Calculated properties

At the r2SCAN+rVV10 level, a single Ag adatom on Ru(0001) under 1.5% of biaxial tension shows a shortest adatom–Ru bond length at the global-minimum site of 2.73 Å, an adsorption height at the most stable site, measured from the clean surface's topmost atom of 2.21 Å, a Bader charge in the ground-state adsorption site of 0.02 e and an absolute value of the Hirshfeld-projected spin moment on the adatom, most stable site of 0.00 μ_B.

At the r2SCAN+rVV10 level, a single Co adatom on Mo(110) with Ru in a quarter of its top layer (remark: functionals disagree on its spin; the added element's arrangement is assumed) shows a shortest adatom–Ru bond length at the global-minimum site of 2.38 Å, an adsorption height at the most stable site, measured from the clean surface's topmost atom of 1.60 Å, a Bader charge in the ground-state adsorption site of -0.15 e and an absolute value of the Hirshfeld-projected spin moment on the adatom, most stable site of 2.07 μ_B.